Simulation summary

MgHf3Pt2 [Pmc21], neutral Hf vacancy; r2SCAN; change of the net moment by a vacancy 0.00 μB
zinc hexafluorotitanate [R-3, No. 148]; r2SCAN0; calculated band gap 7.9 eV
(111) La2Rh6P surface [Fm-3m, No. 225]; r2SCAN; surface energy 1.6 J/m²
(11-1) Ti8ON3 surface [C2/m, No. 12]; r2SCAN; surface energy 1.9 J/m²
CaNi4Ga8 [I4/mmm, No. 139]; r2SCAN; energy of formation -0.4 eV per atom
iron trigallide [P42/mnm, No. 136]; r2SCAN+rVV10; net moment 0.0 μB per atom
Ca2MgO3 [P-3m1, No. 164]; HSE06; calculated least direct gap 6.04 eV
kesterite-type Cu2ZnSiTe4; HSE06; calculated least direct gap 1.48 eV; calculated band gap with spin-orbit coupling 1.04 eV [experiment: Cu2ZnSiTe4 (stannite, I-42m): band gap = 1.47 eV (300 K, direct); Cu2ZnSiTe4 (tetragonal, I-42m): band gap = 1.47 eV]
HfVO4 [C2/m, No. 12]; r2SCAN; density 6.27 g/cm³; energy above competing phases 59 meV/atom; cohesive energy 6.89 eV/atom
CdInAlO4 [Imma, No. 74]; r2SCAN; bulk modulus 163 GPa
orthorhombic LaGaO3 [Pnma], (001) surface; r2SCAN+rVV10; surface energy 1.6 J/m²
KCu11(PO4)4 [Cm]; r2SCANh; calculated band gap 1.5 eV
CaPtAl2 [Cmcm, No. 63]; r2SCAN; shear modulus 46 GPa; Young's modulus 112 GPa
(110) GdCdIn2 surface [Cmcm, No. 63]; r2SCAN (remark: on (110), next to Gd and In); energy of H2's fragments side by side in r2SCAN 0.12 eV
CaScPd2 [P4/mmm], (001) surface; r2SCAN; surface energy 1.0 J/m²
Zr3GeN2 [P63/mmc, No. 194]; r2SCAN; bulk modulus 193 GPa
ScZr2Sn [P4/mmm, No. 123]; r2SCAN; volume 22 Å³ per atom
(20-21) SrPd3In2 surface [P6/mmm, No. 191]; r2SCAN; surface energy 1.0 J/m²
Dy2InTe [Cmcm, No. 63]; r2SCAN; energy of the cheapest swap of two unlike atoms 0.98 eV
ordered FeGa0.25Al0.75 [Pmmm, No. 47]; r2SCAN; largest atomic moment 2.51 μB; magnetisation 0.00 T; size of the spin polarisation at Fermi level 0.00 %
ordered InAs0.25P0.75 [Amm2, No. 38]; r2SCAN; bulk modulus 65 GPa
(115) AgIn2I3 surface [Pnma, No. 62]; r2SCAN+rVV10 (remark: perhaps lowered by a distortion); surface energy 0.2 J/m²
fct CoPt, neutral cobalt vacancy defect, under cobalt-rich conditions; r2SCAN; defect formation energy 1.3 eV
Cu2CdSnTeS3 [Cm]; r2SCAN+rVV10; energy of formation -0.4 eV per atom
Zn4Cr3W(P2O7)4 [P1, No. 1]; r2SCAN+U (remark: the magnetic order is undecided); largest atomic moment 3.11 μB; magnetisation 0.19 T; lead of parallel spins over the best other order -3 meV per magnetic atom
Mn7ZnN2 [P4/mmm, No. 123]; r2SCAN; energy of the cheapest swap of two unlike atoms 0.38 eV
TiMo3As4 [Pm]; r2SCAN; net moment 0.0 μB per atom
Cs2GeSe4 [C2/m]; r2SCAN+rVV10; shear modulus 8 GPa; Young's modulus 20 GPa
potassium dioxide [Immm, No. 71]; r2SCAN; bulk modulus 28 GPa
CuGePS [R3m, No. 160]; HSE06; net moment 0.0 μB per atom
Sr2RuTaO6 [C2/m]; r2SCAN; volume 13 Å³ per atom
(100) sulvanite-type copper vanadium telluride surface; HSE06, as a correction to r2SCAN+rVV10; ionisation energy by HSE06 4.61 eV; electron affinity by HSE06 at the most stable face 3.51 eV